Calculated properties

r2SCAN run on one chlorine atom introduced into the amorphous Ta₅₀C₂₅N₂₅ structure, in one cell, at the highest saddle of the easiest endless path, with nearby atoms Ta 2.34, Ta 2.35, Ta 2.35, N 2.57, Ta 2.57 Å away (remark: a learned potential made the glass; no mode is imaginary here, as the unstable one also moves the host) finished: vibrational frequency of Cl in the fixed host (lowest of three modes) = 95 cm⁻¹, vibrational frequency of Cl in the fixed host (middle of three modes) = 354 cm⁻¹, vibrational frequency of Cl in the fixed host (highest of three modes) = 475 cm⁻¹